Computed values

According to DFT-r2SCAN, a (001)-oriented surface of CoTi₂S₄ [C2/m] has a work function of 4.85 eV.

According to DFT-r2SCAN, a (010)-oriented surface of MnFe₂Ga₃ [C2/m] has a work function of 4.62 eV.

At the DFT-r2SCAN level, a (103)-oriented surface of YCo₂B₂ [I4/mmm] (without spin polarization) shows a work function of 3.91 eV.

According to DFT-r2SCAN, a (510)-oriented surface of Pd₇Au₃ [C2/m] has a work function of 5.30 eV.

According to DFT-r2SCAN, the (110) surface of TiHg [P4/mmm] has a work function of 4.06 eV.

According to DFT-r2SCAN, a (001)-oriented surface of La₃Ta₂N₆ [I4/mmm] has a work function of 1.76 eV.

At the r²SCAN+rVV10 level, the (10-13) surface of SnSiTe3 [P-31m] shows a work function of 5.04 eV.

According to DFT-r2SCAN, the (100) surface of W2As3 [C2/m] has a work function of 5.22 eV.

According to DFT-r2SCAN, the (101) surface of YZr4N4 [C2/m] has a work function of 2.76 eV.

According to DFT-r2SCAN, a (303̄1)-oriented surface of ScMgIn [P6̄2m] has a work function of 3.91 eV.

According to DFT-r2SCAN, a (211)-oriented surface of PtIn₂ [Fm3̄m] has a work function of 4.24 eV.

At the DFT-r2SCAN level, a (010)-oriented surface of CoGaSn [Pnma] shows a work function of 4.47 eV.

According to DFT-r2SCAN, a (101̄4)-oriented surface of LuThSe₂ [R3̄m] has a work function of 2.58 eV.

According to DFT-r2SCAN, the (211) surface of Nb8Mn [I4/mmm] has a work function of 4.07 eV.

According to DFT-r2SCAN, the (100) surface of Fe2Al3Si3 [P21/c] (no spin) has a work function of 4.35 eV.

According to DFT-r2SCAN, the (10-12) surface of ThNi2Al [P63/mmc] (no spin) has a work function of 3.58 eV.

At the DFT-r2SCAN level, a (101̄1)-oriented surface of WRu₅Si₄ [R3̄m] shows a work function of 4.69 eV.

According to DFT-r2SCAN, a (103)-oriented surface of FePt₂Be [P4/mmm] has a work function of 4.97 eV.

At the DFT-r2SCAN level, the (111) surface of Y2GaSn [P21/m] shows a work function of 3.81 eV.

At the DFT-PBEsol level, a (101̄0)-oriented surface of Ti₃GeN₂ [P6₃/mmc] shows a work function of 3.40 eV.

According to DFT-r2SCAN, a (100)-oriented surface of ZrFe₅Si₃ [P2₁/m] has a work function of 3.91 eV.

At the DFT-r2SCAN level, a (202̄1)-oriented surface of CaNi₂Zn₃ [P6/mmm] (without spin polarization) shows a work function of 4.00 eV.

At the DFT-r2SCAN level, a (131)-oriented surface of C54-TiSi₂ shows a work function of 4.14 eV. When TiSi2 (Fddd) is measured, the work function is 4 eV (approximate mid-value of reported values).

At the DFT-r2SCAN level, the (100) surface of FeAl3Si2 [Pbcn] (no spin) shows a work function of 4.62 eV.

According to r²SCAN+rVV10, a (302)-oriented surface of Hf₂ZrN₄ [Pnma] has a work function of 4.22 eV.

At the DFT-r2SCAN level, a (111)-oriented surface of MnIr₅ [P2/m] shows a work function of 5.28 eV.

At the DFT-r2SCAN level, a (001)-oriented surface of tetragonal Pt₂Si shows a work function of 5.07 eV. Experiment gives Pt2Si (I4/mmm) a work function of 5.6 eV.

At the DFT-r2SCAN level, a (101̄1)-oriented surface of CaIr₃B₂ [P6/mmm] shows a work function of 4.10 eV.

At the DFT-r2SCAN level, the (0001) surface of MnRh4Ge2 [R-3m] shows a work function of 4.24 eV.

According to DFT-r2SCAN, the (211) surface of C15 HfW2 [Fd-3m] has a work function of 4.03 eV.

At the DFT-r2SCAN level, a (121)-oriented surface of orthorhombic SrNbO₃ shows a work function of 2.64 eV.

According to DFT-r2SCAN, a (100)-oriented surface of alpha-Pt₁₂Si₅ has a work function of 5.15 eV.